When an O atom (of a hydroxyl; neighbours Zn at 2.08 Å (which has 4 O), Zn at 2.08 Å (4 O), In at 2.17 Å (6 O); H at 0.987 Å; 0.99 Å from the defect) at interstitial H (charge +1; as a hydroxyl; nearest metals Zn at 2.5 Å, Zn at 2.5 Å, In at 2.6 Å, In at 2.7 Å and In at 2.8 Å) in amorphous InGaZnO_x (In/Ga/Zn molar ratio 1/3/2) is calculated with r2SCAN (remark: not checked against measurements; a learned potential made the glass; without the cell's charged background, about 0.2 eV higher per unit of positive charge; with the core hole its sign may differ), the ΔEB(O 1s, initial state) with respect to the pristine-film O average is 1.23 eV and the O 1s binding energy shift without final-state effects, relative to the same atom in the absence of the defect is 1.88 eV.
When the reaction MoO2Cl2 → MoO2Cl* + Cl* (dissociative adsorption) on Mo(110) with an ordered (2×1) O adlayer in triply coordinated sites at θ = 1/2 (1.12 nm² surface cell) is calculated with RPBE//r2SCAN+rVV10 (remark: r2SCAN+rVV10 missed its lab check on barriers; a lower path may exist; its electronic state is in doubt; other bonds change too; the path was followed in a higher electronic state), the transition state energy with respect to the isolated reactants is -0.02 eV and the reverse barrier is 0.06 eV.